La3AlSe2 (Immm); r2SCAN+rVV10; DOS(E_F): 0.34 per eV per atom
At1 O6 Sr2 Tl1 (No. 146); r2SCAN; m_h* (ab plane): 1.0 mₑ; c-axis hole effective mass: 0.93 mₑ
Ba1 Nb3 S6 (No. 193); r2SCAN; S quadrupolar coupling constant C_Q (absolute value): 4.07 MHz; highest NQR transition frequency for S: 2.06 MHz
Al1 Mg2 P2 Ru5 (No. 127); r2SCAN; Ru 4d partial density of states at the Fermi level per eV per Ru atom: 0.93; Al 3p partial density of states at the Fermi level per eV per Al atom: 0.16; P 3p partial density of states at the Fermi level per eV per P atom: 0.099
Bi1 K2 Na4 Sb1 (No. 187); r2SCAN+rVV10; calculated direct gap E_g^dir: 0.42 eV; calculated energy gap including spin-orbit interaction: 0.12 eV
Cu2 O4 Zn1 (No. 227); r2SCAN; Bader volume averaged over Cu sites: 7.5 Å3; Bader volume averaged over Zn sites: 10.5 Å3; Bader volume averaged over O sites: 11.3 Å3
Ge3 In1 Ir4 Sr2 (No. 115); r2SCAN; ε_2^inter(3 eV): 8.8; ε_2^inter(5 eV): 5.8
Rb3La3NpSe8 (R-3m); r2SCAN+rVV10; ab-plane effective electron mass: 3.6 mₑ
Rb3SiS3 (C2/m); r2SCAN+rVV10; energy offset between the first and second valence bands: 0.29 eV
Ba1 Se2 Y1 (No. 160); r2SCAN+rVV10; ΔH_f: -2.15 eV/atom
Ge1 O6 Pd1 Te1 (No. 163); r2SCAN; AFM–PM transition temperature T_N: 113 K; magnetic transition temperature from mean-field theory (MFT): 154 K; Curie–Weiss temperature: -152 K; magnon bandwidth: 43 meV; spin-wave velocity v_sw (maximum): 29 km/s; slowest spin-wave velocity v_sw: 22 km/s
Ca1 Ga2 La1 (No. 123); r2SCAN; absorption cross section per particle volume (C_abs/V) for a small sphere immersed in water, 400 to 700 nm: 16 μm²/μm³; absorption cross section per particle volume (C_abs/V) for a small sphere immersed in water, 700 to 1350 nm: 4.6 μm²/μm³
Mn7Pd9 (I4/mmm); r2SCAN; shear modulus μ: 67.3 GPa; Young's modulus of elasticity: 175 GPa; Poisson's coefficient ν: 0.30; ρ: 9.43 g cm⁻³; modulus of hydrostatic compression: 145 GPa; elastic anisotropy (universal index): 0.96
Cs3CaTc2O8 (P-3m1); r2SCAN; net magnetic moment μ: 0.21 μB per atom
C14H14Zr (Cc); r2SCAN+rVV10; energy above the convex hull: 211 meV per atom; E_coh per atom: 5.07 eV/atom; ρ: 1.68 g cm⁻³
ordered Ta₀.₅Nb₀.₅W₂Mo (No. 115); r2SCAN; mean Bader charge on tantalum atoms: 0.75 e; mean Bader charge on niobium atoms: 0.77 e; mean Bader charge on tungsten atoms: -0.33 e; mean Bader charge on molybdenum atoms: -0.09 e
Bi1 Sb1 Zr6 (No. 200); r2SCAN; ε′(633 nm): -2.4; imaginary dielectric function ε_2(633 nm): 21
As1 Ge1 I2 La4 (No. 10); r2SCAN+rVV10; per-atom electron population of the occupied Ge(4p) states: 2.9; Ge 4p-band center vs. E_F (occupied states): -1.69 eV; per-atom electron population of the occupied As(4s) states: 1.4; As 4s-band center vs. E_F (occupied states): -10.70 eV; per-atom electron population of the occupied As(4p) states: 3.7; As 4p-band center vs. E_F (occupied states): -2.87 eV
6H-perovskite Ba₃LaIr₂O₉; r2SCAN; magnetic moment on the iridium atom: 0.18 Bohr magnetons
Co1 Ti1 V1 (No. 63); r2SCAN; reflectance trough wavelength: 520 nm; reflectivity at the dip: 54 %
B6 Ca1 Cr2 (No. 71); r2SCAN (remark: metallic, and in good metals electrons carry most of the heat); Pugh ratio (K/G): 1.09; longitudinal sound velocity: 9.96 km/s; shear wave velocity: 6.39 km/s; v_m: 7.02 km/s; θ_Debye: 995 K; κ_ph,min: 2.9 W/m-K
Bi4 La2 Sc1 Y1 (No. 10); r2SCAN+rVV10; per-atom electron population of the occupied La(5d) states: 2.0; per-atom electron population of the occupied La(4f) states: 0.2; La 4f-band center vs. E_F (occupied states): -1.33 eV; per-atom electron population of the occupied Y(4d) states: 1.9; per-atom electron population of the occupied Sc(3d) states: 1.7; Sc 3d-band center vs. E_F (occupied states): -1.74 eV
Al1 Ba1 Cu2 Ga2 (No. 63); r2SCAN; absorption cross section per particle volume (C_abs/V) for a small sphere immersed in water, 400 to 700 nm: 13 μm²/μm³; absorption cross section per particle volume (C_abs/V) for a small sphere immersed in water, 700 to 1350 nm: 3.5 μm²/μm³
Au5 Mg3 (No. 65); r2SCAN; ΔH_f: -0.50 eV/atom